Simulation summary

r2SCAN+rVV10 gives ZrO2(CO2) [C2] (no spin) a density of 3.66 g/cm³ and a cohesive energy of 6.69 eV/atom.